Task: estimate the PET-MAD-S 1.6 (machine-learned potential) result for tetragonal Al3As2Sb in #119 (lattice fixed to that of Ga3As2Sb).
Answer: elastic stiffness constant C44 46.72 GPa, Poisson's ratio (Voigt–Reuss–Hill average) 0.268, vL (polycrystal) 5.296 km s⁻¹, transverse wave speed cT in a polycrystalline solid 2.983 km s⁻¹ and θD from the mean sound velocity 338.9 K

Task: estimate the MACE-MPA-0+D3(BJ) (machine-learned potential) result for tetragonal strontium zirconium lead oxide Sr2ZrPbO6 in #123.
Answer: isotropic shear modulus μ (Hill approximation) 72.14 GPa, E_VRH 184.1 GPa, elastic stiffness constant C11 229.0 GPa, elastic stiffness constant C12 112.5 GPa, elastic stiffness constant C13 68.48 GPa and elastic stiffness constant C33 275.1 GPa

Task: estimate the PBE result for rhombohedral SnSi4Ge5 in #160 (+1.6% [0001] uniaxial strain).
Answer: average DOS within approximately ±0.2 eV of the Fermi level 0.078 states/eV per atom

Q: What does PBEsol give for trigonal indium gallium nitride InGaN2 in #156?
A: The V/N is 13.4 Å^3/atom.